DFT results

Within PET-OMat-S (machine-learned potential), Ir$_2$CoNiGe$_8$ (#139) is found to have an aggregate shear-wave velocity V$_S$ of 1.772 km/s and a θ$_D$ from elastic constants of 234.2 K. Within GGA-PBEsol, CsCuCdSe$_2$ (#67) is found to have an aggregate shear-wave velocity V$_S$ of 1.311 km/s and a θ$_D$ from elastic constants of 142.8 K. CuAgCdGeS$_3$Se (#1) was studied in PET-OMat-S (machine-learned potential), where its aggregate shear-wave velocity V$_S$ equals 2.063 km/s and its θ$_D$ from elastic constants equals 243.6 K. MgIr$_3$ (#44) was studied in HSEsol, where its aggregate shear-wave velocity V$_S$ equals 2.929 km/s and its θ$_D$ from elastic constants equals 403.8 K. Ag$_2$ZnSiS$_2$Te$_2$ (#42) was studied in GGA-PBEsol, where its aggregate shear-wave velocity V$_S$ equals 1.783 km/s and its θ$_D$ from elastic constants equals 206.3 K. Sc4Zr2ZnGaC2 (I4/mmm) was studied in HSE03, where its aggregate shear-wave velocity V$_S$ equals 4.517 km/s and its θ$_D$ from elastic constants equals 565.5 K. Na$_2$Ga$_2$SSe$_3$ (#5) was studied in HISS, where its aggregate shear-wave velocity V$_S$ equals 1.880 km/s and its θ$_D$ from elastic constants equals 213.8 K. ScLaO3 (C2/c) was studied in r²SCAN, where its aggregate shear-wave velocity V$_S$ equals 3.736 km/s and its θ$_D$ from elastic constants equals 523.0 K. GaAl$_2$BN$_4$ (#160) was studied in GGA-PBEsol, where its aggregate shear-wave velocity V$_S$ equals 4.740 km/s and its θ$_D$ from elastic constants equals 743.5 K. CsRbK$_2$I$_4$ (#10) was studied in BEEF-vdW, where its aggregate shear-wave velocity V$_S$ equals 1.300 km/s and its θ$_D$ from elastic constants equals 115.0 K. Within GGA-PBEsol, Cu$_2$Ga$_2$STe$_3$ (#5) is found to have an aggregate shear-wave velocity V$_S$ of 2.220 km/s and a θ$_D$ from elastic constants of 254.5 K. FeIr$_3$ (#10) was studied in GGA-PBEsol, where its aggregate shear-wave velocity V$_S$ equals 3.172 km/s and its θ$_D$ from elastic constants equals 440.4 K. Within r²SCAN, WAlO$_4$ (#14) is found to have an aggregate shear-wave velocity V$_S$ of 3.870 km/s and a θ$_D$ from elastic constants of 594.7 K. Within GGA-PBEsol, SrCa$_3$SiGeO$_8$ (#5) is found to have an aggregate shear-wave velocity V$_S$ of 3.274 km/s and a θ$_D$ from elastic constants of 454.3 K. Al$_3$InSb$_2$Bi$_2$ (#42) was studied in GGA-PBEsol, where its aggregate shear-wave velocity V$_S$ equals 2.016 km/s and its θ$_D$ from elastic constants equals 211.2 K. Sc$_2$LaBiO$_6$ (#9) was studied in r²SCAN, where its aggregate shear-wave velocity V$_S$ equals 3.207 km/s and its θ$_D$ from elastic constants equals 444.3 K.